First-principles data

Q: What does optB86b-vdW on r2SCAN geometries give for a neutral Ti vacancy in TiC in Fm-3m (rich limits set by the pure elements or spontaneous vacancies, ignoring other compounds) (remark: not checked against measurements; the vacancy reconstructs)?
A: The energy of formation at Ti-rich chemical potentials is 5.20 eV and the energy of formation at C-rich chemical potentials is 4.34 eV.

Q: What does DFT (r2SCAN) give for sodium replacing gallium (Na(Ga)) in hexagonal gallium nitride (charge -2, C3v symmetry, local vibrational mode: the 5th highest of 7, 2-fold degenerate, in a phonon gap)?
A: The kinetic energy distribution (KED) fraction for the most strongly contributing of 3 N atoms located 2.19 Å from the defect Na is 0.23, the kinetic energy distribution (KED) fraction for the 2nd most contributing of 3 N atoms located 2.19 Å from the defect Na is 0.22, the fraction of the mode's kinetic energy localized on the defect's Na atom is 0.20 and the KE(N)/KE(mode) for N at 2.19 Å from defect Na (3rd highest ratio of 3 such atoms) is 0.20.

Task: estimate the r2SCAN molecular dynamics result for one impact of a neutral 50 eV Ar atom on aminated monoclinic HfO2(001), with 3.8 bridging NH2 and 3.8 bridging OH per nm², after adding 3.8 HF per nm² (normal incidence, impact parameter 0.12 Å to F (0.3 Å above the top) and 1.94 Å to Hf (0.8 Å below the top), slab at 0 K) (remark: the total energy wasn't well conserved; one trajectory, not a mean).
Answer: highest recoil energy among the slab's oxygen atoms 17.55 eV, highest recoil energy among the slab's hafnium atoms 1.58 eV, highest recoil energy among the slab's nitrogen atoms 0.35 eV, highest recoil energy among the slab's hydrogen atoms 0.34 eV and highest recoil energy among the slab's fluorine atoms 26.69 eV

Q: What does DD-PBE0 on HSE06 geometries give for interstitial O next to interstitial O in hexagonal La2O3 in P-3m1 (charge -1, spin 1/2, about C1 symmetry, nucleus: O with 4 La at 2.34 to 2.41 Å and 2 O at 2.41 to 2.56 Å, 2.41 Å from the atom with the most spin) (remark: this charge is never the stable one)?
A: The ¹⁷O isotropic hyperfine coupling constant is -24.7 MHz, the anisotropic part b of the ¹⁷O hyperfine interaction (A∥ = a_iso + 2b) is -22.6 MHz, the ¹⁷O quadrupole coupling constant is -1.27 MHz and the integrated spin magnetization in the atom's Voronoi volume is 0.131 electrons.

Task: estimate the r2SCAN+rVV10 result for a single Ta adatom on 1.5% biaxially tensile-strained Mo(110) (remark: not checked against measurements).
Answer: lowest hopping diffusion barrier 0.558 eV

Q: What does DFT (r2SCAN) give for the carbon–carbon complex (C(N)–C(N)) in sinoite (disilicon dinitride oxide) (q = +2) (remark: such values missed their lab check)?
A: The N 1s XPS binding energy shift from the pristine host (initial-state approximation, one atom 2.6 Å away from the defect center) is 0.74 eV, the O 1s XPS binding energy shift from the pristine host (initial-state approximation, one atom 2.8 Å away from the defect center) is 1.75 eV, the N 1s XPS binding energy shift from the pristine host (initial-state approximation, one atom 2.9 Å away from the defect center) is 1.45 eV, the O 1s XPS binding energy shift from the pristine host (initial-state approximation, one atom 2.9 Å away from the defect center) is 1.14 eV, the O 1s XPS binding energy shift from the pristine host (initial-state approximation, one atom 3.0 Å away from the defect center) is 1.12 eV and the O 1s XPS binding energy shift from the pristine host (initial-state approximation, one atom 3.2 Å away from the defect center) is 1.29 eV.

Q: What does HISS give for chlorine replacing oxygen (Cl(O)) in monoclinic zirconium dioxide in P2_1/c, No. 14 (at the O site with 3 Zr neighbors (average distance 2.09 Å), spin moment 1 μB in the 0 charge state and 0 μB in the -1 charge state) (remark: this method missed its lab check)?
A: The (0/−) thermodynamic transition level above the valence band edge is 5.97 eV and the (0/−) thermodynamic transition level below the conduction band edge is 0.17 eV.

Task: estimate the hybrid DFT (HSE06) result for Be on Al's site next to Si on Al's site in wurtzite AlN in P63mc (charge +1, spin 1/2, about Cs symmetry).
Answer: net spin magnetization summed over all Al sites 0.01 electrons, net spin magnetization summed over all Be sites 0.01 electrons, net spin magnetization summed over all N sites 0.98 electrons and net spin magnetization summed over all Si sites 0.00 electrons